DFT results

Compound  Case  Theory  Result
aqueous [Zn(C2H4NO2)3]⁻  distorted octahedral, singlet, ligand bound by 3 amine N and 3 carboxyl O; ligand, in any protonation state: glycinate  B3LYP-D4/C-PCM with no outer waters  r(N–H) for the most positive H 1.021 Å; ZPVE 549.1 kJ/mol; CN of Zn 6
[CrO3(C2H5NO2)] dissolved in water  tetrahedral, singlet, ligand bound by 1 carboxyl O, protonated at amine N; ligand, in any protonation state: glycinate  B3LYP-D4/C-PCM with no outer waters  r(N–H) for the most positive H 1.029 Å; ZPVE 245.2 kJ/mol; CN of Cr 4